CaTa4O11 in P6322 by DFT-HSE06 → formation enthalpy -3.06 eV per atom